Calculated properties

Task: estimate the r2SCAN result for rhombohedral KNbO3 (space group R3m, no. 160).
Answer: density 4.60 g/cm³, energy above competing phases -65 meV/atom and cohesive energy 5.92 eV/atom
Experiment gives KNbO3 (Amm2) a density of 4.59 g/cm³ (298 K).

Q: What does the study of a defect (r²SCAN, against HSE06's band edges) give for interstitial ruthenium (Ru_i) in ZnHfSiO4F2 (space group Pna21, no. 33)?
A: The defect's formation energy in mid-gap, under the growth that favours it is 4.75 eV and the interstitial's formation energy in mid-gap, from its element is 4.75 eV.

Task: estimate the r2SCAN result for K2Ba10Si4O19 (space group P4/m, no. 83).
Answer: density 5.16 g/cm³, energy above competing phases 44 meV/atom and cohesive energy 5.71 eV/atom

Task: estimate the the study of a defect in HSE06 (with r²SCAN's lattice and size correction) result for F on O's site in Bi2SiO5 (space group Cmc21).
Answer: dopant donor level below the conduction-band bottom, by HSE06 0.46 eV, defect's acceptor level by HSE06, above the valence-band top 3.60 eV and defect's deepest level by HSE06, from the nearer band edge 0.46 eV

Q: What does r²SCAN+U give for W2O3 (space group R-3c, no. 167)?
A: The net moment is 0.00 μB/atom.

Task: estimate the r2SCAN result for a neutral missing nitrogen atom (V_N) in Na2B5C2N3 (space group C2221, no. 20) (N-rich growth conditions).
Answer: defect formation energy 6.68 eV

Q: What does HSE06 give for FeTaO4 (space group I41md)?
A: The energy of formation is -2.44 eV/atom.

Q: What does r²SCAN+rVV10 give for Ba2PtH4 (space group Pmmn, no. 59)?
A: The density is 6.07 g/cm³ and the cohesive energy is 3.50 eV/atom.

Task: estimate the r²SCAN+rVV10 result for the (101) surface of PtAg2 (space group Immm).
Answer: surface energy 1.44 J/m2

Q: What does r2SCAN give for a (21-31)-oriented surface of Ta4PtZn2 (space group P6/mmm, no. 191)?
A: The surface energy is 2.49 J/m2.

Task: estimate the r2SCAN result for Ni3ZnGa2 (space group P-6m2, no. 187).
Answer: volume 13.9 Å³/atom

Task: estimate the r²SCAN+rVV10 result for In3Se4S (space group P1, no. 1).
Answer: largest atomic moment 0.28 μB, magnetisation 0.00 T and lead of parallel spins over the best other order -15.5 meV per magnetic atom

Task: estimate the r2SCAN result for LiY2SbO6 (space group R3).
Answer: bulk modulus 130 GPa

Task: estimate the r2SCAN result for ZrTaVCo3Sn2Bi (space group Cm, no. 8).
Answer: net moment 0.00 μB/atom

Q: What does r²SCAN+rVV10 give for a (11-1)-oriented surface of Cs2C2O4 (space group P21/c, no. 14)?
A: The surface energy is 0.35 J/m2.

Q: What does r²SCANh give for LiYMg7Zn15N16 (space group P3m1, no. 156)?
A: The net moment is 0.00 μB/atom.

Task: estimate the HSE06 result for CaCo7F16 (space group I422, no. 97).
Answer: calculated band gap 5.49 eV

Task: estimate the B3LYP result for Rh15Ir(BO3)16 (space group R-3, no. 148).
Answer: volume 9.2 Å³/atom

Q: What does HSE06 give for BiCu3Al4O12 (space group Im-3, no. 204)?
A: The calculated band gap is 2.52 eV.

Task: estimate the r2SCAN result for CsGa4O(OH)3F8 (space group P1, no. 1).
Answer: density 4.60 g/cm³, energy above competing phases 20 meV/atom and cohesive energy 4.22 eV/atom

Q: What does r²SCAN+rVV10 give for Cu2ZnGeTeS3 (space group Cm, no. 8)?
A: The shear modulus is 33 GPa and the Young's modulus is 87 GPa.

Task: estimate the r2SCAN result for Mg32Pt17 (space group P-4m2, no. 115).
Answer: volume 17.7 Å³/atom

Q: What does r2SCAN give for Ca3SbN (space group Cmcm, no. 63)?
A: The energy of formation is -1.04 eV/atom.

Q: What does HSE06 give for Cu2ZnSiTe4 (space group Pc, no. 7)?
A: The energy of formation is -0.31 eV/atom.